First-principles data

Calculations on Sc2HfZr (R3m) with DFT (r2SCAN) yield an unscreened Drude plasma energy of 2.95 eV, a lowest unscreened intraband plasma energy over electric-field directions of 2.23 eV, a lowest volume plasmon energy E_p of 14.93 eV, a plasmonic figure of merit −ε′/ε″ at 633 nm of 0.22, a solar absorptivity of the opaque material of 41 % and a fraction of daylight transmitted by a 10-nm-thick film of 27 %.

Calculations on TaNb14Al (P4/mmm) with DFT (r2SCAN) yield an unscreened Drude plasma energy of 5.70 eV, a lowest volume plasmon energy E_p of 20.98 eV, a plasmonic figure of merit −ε′/ε″ at 633 nm of 0.59, a solar absorptivity of the opaque material of 31 %, a fraction of daylight transmitted by a 10-nm-thick film of 25 % and a width of the hyperbolic region of 0.00 eV.

Calculations on Hf4SbAsP2 (P-6m2) with DFT (r2SCAN) yield an unscreened Drude plasma energy of 2.60 eV, a lowest unscreened intraband plasma energy over electric-field directions of 1.89 eV, a lowest volume plasmon energy E_p of 19.36 eV, a solar absorptivity of the opaque material of 47 %, a fraction of daylight transmitted by a 10-nm-thick film of 29 % and a width of the hyperbolic region of 0.00 eV.

Calculations on HfNbFe2 (P4/mmm) with DFT (r2SCAN) yield an unscreened Drude plasma energy of 3.87 eV, a lowest volume plasmon energy E_p of 20.00 eV, a solar absorptivity of the opaque material of 42 %, a fraction of daylight transmitted by a 10-nm-thick film of 17 % and an average interband ε₂ between 800 and 2500 nm of 37.

With r2SCAN+rVV10, we obtain for BiSb2Se4 (Cmcm) an unscreened Drude plasma energy of 3.16 eV, a lowest unscreened intraband plasma energy over electric-field directions of 2.72 eV, a lowest volume plasmon energy E_p of 16.90 eV, a solar absorptivity of the opaque material of 44 %, a fraction of daylight transmitted by a 10-nm-thick film of 17 % and a width of the hyperbolic region of 0.04 eV.

With DFT (r2SCAN), we obtain for Ba2MgPt4Sb3 (P-4m2) an unscreened Drude plasma energy of 4.03 eV, a lowest unscreened intraband plasma energy over electric-field directions of 3.47 eV, a lowest volume plasmon energy E_p of 12.14 eV, a solar absorptivity of the opaque material of 48 %, a fraction of daylight transmitted by a 10-nm-thick film of 34 % and a width of the hyperbolic region of 0.00 eV.

Calculations on Sc2Pd3Au2 (C2/m) with DFT (r2SCAN) yield an unscreened Drude plasma energy of 3.70 eV, a lowest unscreened intraband plasma energy over electric-field directions of 3.21 eV, a lowest volume plasmon energy E_p of 10.43 eV, a solar absorptivity of the opaque material of 47 %, a fraction of daylight transmitted by a 10-nm-thick film of 28 % and a width of the hyperbolic region of 0.00 eV.

With DFT (r2SCAN), we obtain for Mg2Ga5 (C2/m) an unscreened Drude plasma energy of 8.51 eV, a lowest unscreened intraband plasma energy over electric-field directions of 8.31 eV, a lowest volume plasmon energy E_p of 13.53 eV, a plasmonic figure of merit −ε′/ε″ at 633 nm of 1.6, a solar absorptivity of the opaque material of 13 % and a fraction of daylight transmitted by a 10-nm-thick film of 9 %.

With DFT (r2SCAN), we obtain for ZrNi5Zn7 (Imm2) an unscreened Drude plasma energy of 3.54 eV, a lowest unscreened intraband plasma energy over electric-field directions of 2.73 eV, a lowest volume plasmon energy E_p of 13.63 eV, a plasmonic figure of merit −ε′/ε″ at 633 nm of 0.29, a solar absorptivity of the opaque material of 35 % and a fraction of daylight transmitted by a 10-nm-thick film of 24 %.

With DFT (r2SCAN), we obtain for Mg4AgAu15 (P4/mmm) an unscreened Drude plasma energy of 7.64 eV, a lowest unscreened intraband plasma energy over electric-field directions of 7.33 eV, a plasmonic figure of merit −ε′/ε″ at 633 nm of 2.1, a solar absorptivity of the opaque material of 20 %, a fraction of daylight transmitted by a 10-nm-thick film of 46 % and a width of the hyperbolic region of 0.00 eV.

With DFT (r2SCAN), we obtain for Mg4Pd5Ag (P4/mmm) an unscreened Drude plasma energy of 6.11 eV, a lowest unscreened intraband plasma energy over electric-field directions of 5.13 eV, a plasmonic figure of merit −ε′/ε″ at 633 nm of 0.76, a solar absorptivity of the opaque material of 28 %, a fraction of daylight transmitted by a 10-nm-thick film of 37 % and a width of the hyperbolic region of 0.00 eV.

With DFT (r2SCAN), we obtain for Sc3Ge2 (R-3) an unscreened Drude plasma energy of 1.38 eV, a lowest unscreened intraband plasma energy over electric-field directions of 1.08 eV, a lowest volume plasmon energy E_p of 15.67 eV, a solar absorptivity of the opaque material of 51 %, a fraction of daylight transmitted by a 10-nm-thick film of 30 % and a width of the hyperbolic region of 0.00 eV.

Calculations on Ti3SbN (C2/m) with DFT (r2SCAN) yield an unscreened Drude plasma energy of 2.38 eV, a lowest unscreened intraband plasma energy over electric-field directions of 2.22 eV, a lowest volume plasmon energy E_p of 16.94 eV, a solar absorptivity of the opaque material of 44 %, a fraction of daylight transmitted by a 10-nm-thick film of 22 % and a width of the hyperbolic region of 0.00 eV.

With DFT (r2SCAN), we obtain for BaRhZn2 (Cmcm) an unscreened Drude plasma energy of 4.06 eV, a lowest unscreened intraband plasma energy over electric-field directions of 2.60 eV, a lowest volume plasmon energy E_p of 9.93 eV, a plasmonic figure of merit −ε′/ε″ at 633 nm of 0.26, a solar absorptivity of the opaque material of 42 % and a fraction of daylight transmitted by a 10-nm-thick film of 33 %.

With DFT (r2SCAN), we obtain for TaMnFe2C (P4/mmm) an unscreened Drude plasma energy of 2.26 eV, a lowest unscreened intraband plasma energy over electric-field directions of 1.49 eV, a lowest volume plasmon energy E_p of 12.34 eV, a solar absorptivity of the opaque material of 45 %, a fraction of daylight transmitted by a 10-nm-thick film of 16 % and a width of the hyperbolic region of 0.00 eV.

With DFT (r2SCAN), we obtain for TaCrSi (P-62m) an unscreened Drude plasma energy of 1.99 eV, a lowest unscreened intraband plasma energy over electric-field directions of 1.65 eV, a lowest volume plasmon energy E_p of 21.67 eV, a solar absorptivity of the opaque material of 42 %, a fraction of daylight transmitted by a 10-nm-thick film of 15 % and a width of the hyperbolic region of 0.00 eV.